r2SCAN predicts that a Zn atom (neighbours O at 1.89, 1.92, 1.97 and 2.03 Å; nearest metal Zn at 2.81 Å) in amorphous gallium zinc oxide with an atomic Ga:Zn ratio of 1:5 (sample 3, generated by quenching, no defect introduced) (remark: not checked against measurements; a learned potential made the glass) has a Zn 1s binding energy shift in the initial-state approximation, relative to the Zn mean in the pristine film of -0.69 eV.
r2SCAN predicts that a Zn atom (bonded to 4 O; 3.45 Å from the defect) at an O vacancy holding two H (charge +2; as one H on metal and a hydroxyl; the missing O was bonded to 2 In and 2 Zn; nearest metals Zn at 1.9 Å, Zn at 1.9 Å, In at 2.6 Å, In at 2.9 Å and Zn at 3.3 Å) in amorphous indium zinc oxide with an atomic In:Zn ratio of 1:5 (remark: not checked against measurements; a learned potential made the glass; without the cell's charged background, about 0.2 eV higher per unit of positive charge; with the core hole its sign may differ) has a Zn 1s binding energy shift in the initial-state approximation, relative to the Zn mean in the pristine film of -0.11 eV and an initial-state Zn 1s core-level shift (CLS) from the same atom's binding energy in the pristine structure of 0.00 eV.
r2SCAN gives a Zn atom (bonded to 4 O; 3.77 Å from the defect) at an O vacancy (charge +2; the missing O was bonded to 3 Zn; nearest metals Zn at 2.1 Å, Zn at 2.2 Å, Zn at 2.8 Å, Zn at 2.8 Å and Zn at 3.2 Å) in amorphous indium zinc oxide with an atomic In:Zn ratio of 1:2 (remark: not checked against measurements; a learned potential made the glass; without the cell's charged background, about 0.2 eV higher per unit of positive charge; with the core hole its sign may differ) a Zn 1s binding energy shift in the initial-state approximation, relative to the Zn mean in the pristine film of -0.13 eV and an initial-state Zn 1s core-level shift (CLS) from the same atom's binding energy in the pristine structure of -0.15 eV.